Computed values

Calculations on silicon on hafnium's site in a stack of monoclinic HfO₂(010) sandwiched between TiN(001) electrodes with 7.5 more oxygen atoms per nm² (3.4 Å from the electrode's outer plane at interface 1, in the monoclinic HfO2, at a site bonded to 7 O, 9.4×10¹³ per cm²) with r2SCAN (remark: one site in one model; the defect moves or rebonds away from this site; includes a wider rearrangement of the stack; another form of the defect shifts it differently; only its sign was checked against measurements) yield a shift of the electron barrier (positive if the effective work function rises) of -0.14 eV.